{"formula": "CCHCHC on the Al-terminated (10-11) surface of Ni2Al3", "xc": "RPBE//rev-vdW-DF2", "remark": "the same calculation in rev-vdW-DF2 missed its lab check", "formation energy (against CH4(g) and H2(g)) [eV]": 5.69}
{"formula": "SiHI2 adsorbate on RhSi(011) in the MnP structure type (axis setting b < a < c), Si-terminated and precovered with 8.8 Cl atoms per nm²", "case": "simulation cell of 1.58 nm² in the surface plane", "xc": "optB88-vdW//rev-vdW-DF2", "remark": "the same calculation in rev-vdW-DF2 missed its lab check on clean surfaces", "formation energy (against HI(g), SiH4(g) and H2(g)) [eV]": -2.46}
{"formula": "SiH3 adsorbed on Si-terminated IrSi(011) (axes b < a < c) precovered with 8.9 CH3 per nm²", "case": "simulation cell of 1.57 nm² in the surface plane", "xc": "RPBE//rev-vdW-DF2", "remark": "the same calculation in rev-vdW-DF2 missed its lab check on clean surfaces; the layer has a lower arrangement that the search missed", "formation energy (against SiH4(g) and H2(g)) [eV]": 0.24}
{"formula": "single Cl-for-O substitution in an amorphous oxide with cation composition In:Ga:Zn = 4:2:3", "case": "site: O, original coordination: 3 In (2.05, 2.10, 2.11 Å), Fermi level: CBM, reference states: ½Cl2 and ½O2", "xc": "HSE06 (relaxed in HSE06)", "remark": "a learned potential made the glass; not checked against measurements; one site in one model; includes a lasting rearrangement of the glass", "formation energy (charge +1) [eV]": 1.44}
{"formula": "CH3C(CH3)NCCHN adsorbate on the Co/Si-terminated CoSi2(110) facet", "xc": "rev-vdW-DF2", "remark": "this method missed its lab check", "formation energy (against CH4(g), NH3(g) and H2(g)) [eV]": 4.86}
{"formula": "SiCl3 on Si-precovered (13.0 nm⁻²), Si-terminated NiSi2(111)", "case": "simulation cell of 1.15 nm² in the surface plane", "xc": "RPBE//rev-vdW-DF2", "remark": "the same calculation in rev-vdW-DF2 missed its lab check on clean surfaces; the surface itself rearranges", "formation energy (against HCl(g), SiH4(g) and H2(g)) [eV]": -2.56, "change in adsorption energy from the clean surface (positive if weaker) [eV]": -0.25}
{"formula": "Si vacancy near the interface of a Hf0.5Zr0.5O2/SiO2 stack on Si(001)", "case": "upper Si(001)/SiO2 interface 1, 7.2 Å into the Si, site with 4 Si bonding partners, EF at the VBM of Si, against Si", "xc": "r2SCAN", "remark": "one site in one model; a nearby site is lower; a lower state of another sort isn't counted; not checked against measurements", "formation energy (charge +2) [eV]": 4.16, "formation energy (charge +1) [eV]": 3.87, "formation energy (charge 0) [eV]": 3.96}
{"formula": "AlH2 adsorbate on the Al/Ru-terminated RuAl(110) facet", "xc": "RPBE//rev-vdW-DF2", "remark": "the same calculation in rev-vdW-DF2 missed its lab check", "formation energy (against Al(s) and H2(g)) [eV]": -1.49}
{"formula": "Si adatom on the Rh(211) surface with an initial Si areal density of 3.7 nm⁻²", "case": "simulation cell of 1.07 nm² in the surface plane", "xc": "r2SCAN+rVV10//rev-vdW-DF2", "remark": "the same calculation in rev-vdW-DF2 missed its lab check on clean surfaces; the slab's lower magnetic state isn't used", "formation energy (against SiH4(g) and H2(g)) [eV]": -1.96, "change in adsorption energy from the clean surface (positive if weaker) [eV]": 0.66}
{"formula": "SiFI2–NiSi(010) adsorption system (nickel/silicon surface termination, Miller indices in the b < a < c setting)", "xc": "r2SCAN+rVV10//rev-vdW-DF2", "remark": "the same calculation in rev-vdW-DF2 missed its lab check", "formation energy (against HF(g), SiH4(g), HI(g) and H2(g)) [eV]": -4.27}
{"formula": "CH2CCH adsorbed on tetragonal MoSi2(110) with mixed Mo/Si termination", "xc": "RPBE//rev-vdW-DF2", "remark": "the same calculation in rev-vdW-DF2 missed its lab check", "formation energy (against CH4(g) and H2(g)) [eV]": 3.75}
{"formula": "O_i defect in amorphous In-Ga-Zn oxide, cation ratio In:Ga:Zn = 10:1:1", "case": "at a site where it rests at charge 0 as a peroxide ion, with O bonded to Ga at 1.86 Å, In at 2.40 Å, and O bonded to Zn at 2.19 Å, In at 2.20 Å, In at 2.22 Å, Fermi level at the conduction band minimum, against ½O2", "xc": "r2SCAN", "remark": "a learned potential made the glass; not checked against measurements, and a related check on crystals missed; one site in one model; a lower form exists", "formation energy (charge -2) [eV]": -0.65}